Calculated properties

Q: What does transition-state theory on r²SCAN+rVV10 (no better than guessing on published processes) give for the initial uptake of bis(ethylcyclopentadienyl)ruthenium after the inhibitor thiophene (100 Pa; a layer with a one-molecule gap in each cell wherever it stays) on TiN(100) (bare) vs. a-Si3N4 (NH2: 4.3 nm⁻², NH: 4.3 nm⁻²) (partial pressure of the precursor: 10 Pa) (remark: this method missed its lab check on sticking probabilities; first steps on ideal surfaces, not a film's selectivity; one patch of a glass that a learned potential made; the limits are for a further step that takes 1 s or no time; the slab has a lower form; this approach missed its lab check on selectivity)?
A: The lower limit of log10 of the uptake rate on TiN(100) over that on Si3N4 at 150 °C is 16.6, the lower limit of log10 of the uptake rate on TiN(100) over that on Si3N4 at 250 °C is 13.5, the upper limit of lg(R_TiN(100)/R_Si3N4) at T = 150 °C is 21.8 and the upper limit of lg(R_TiN(100)/R_Si3N4) at T = 250 °C is 17.7.